Compound, Case, Functional, Remark, Quadrupole interaction constant C_Q of the ⁷¹Ga nucleus [MHz]
a-In–Ga–Zn–O with cation ratio In:Ga:Zn = 2:1:1, "Ga atom (bonded to 4 O at 1.81 to 1.91 Å), melt-quench model no. 2, without defects", HSE06 on r²SCAN geometries, such values missed their lab check; a learned potential made the glass, -23.6